Computed values

Task: estimate the MACE-MPA-0 (machine-learned potential) result for orthorhombic La4PtCu3 [No. 25].
Answer: volume 25 Å³/atom

Task: estimate the DFT (PBEsol) result for a monoclinic SbGaS2Te(010) slab [No. 9] (t_film = 9.3 Å).
Answer: mean distance to the nearest neighbour 2.392 Å, distance between the film's outermost nuclei 8.080 Å and shortest distance between two atoms 2.222 Å

Task: estimate the r2SCAN+SOC result for a neutral Ge vacancy (next to 5 Ge, 2 Mo and 3 Ti) in TiMo2Ge6 [C222] (36-atom cell, from the pure elements) (remark: doubtful: it includes the strain energy of another functional's geometry).
Answer: defect formation energy 0.8 eV

Task: estimate the MACE-MPA-0+D3(BJ) (machine-learned potential) result for triclinic Sr2CaGa2P4 [No. 1].
Answer: energy of formation -0.9 eV/atom

Q: What does HSE06 hybrid DFT give for a rhombohedral B2PSb(11-20) slab [No. 160] (t_film = 8.6 Å)?
A: The calculated smallest direct gap is 1.029 eV.

Q: What does r2SCAN+D3(BJ) give for a two-dimensional structure of monoclinic Mo2SSeTe2 [No. 12] (thickness of 2 layers)?
A: The electron affinity is 3.5 eV.

Task: estimate the MS-B86bl result for the Ca_Hf defect in tetragonal Co2HfSi2 [No. 139] (1 of 5 replaced).
Answer: density of states within about 0.4 eV of the Fermi level 0.447 states/eV per atom

Q: What does rev-vdW-DF2 give for Au substituting for Te (6-fold site) in Te4O9 [R-3] (1 in 8)?
A: The substitution energy is 5.5 eV.

Q: What does DFT (PBEsol) give for monoclinic Pd2AsSe [No. 14]?
A: The density of states within about 0.4 eV of the Fermi level is 0.482 states/eV per atom.

Task: estimate the r2SCAN meta-GGA result for the Ti_Ta defect (next to 2 Mo, 2 Ta and 4 W) in orthorhombic Ta3W3Mo2 [No. 38] (1 of 12 replaced).
Answer: lattice constant a 4.526 Å, lattice constant b 9.056 Å, lattice constant c 6.400 Å, mean distance from the doped site to its 8 nearest neighbours 2.767 Å and change in volume per atom -0.363 %

Q: What does DSH give for ilmenite CdTiO3?
A: The median energy of the optical transitions is 9.143 eV.

Q: What does r2SCAN meta-GGA give for an orthorhombic Ag2GeSSe2(010) slab [No. 36] (t_film = 10.7 Å)?
A: The electron affinity is 4.6 eV.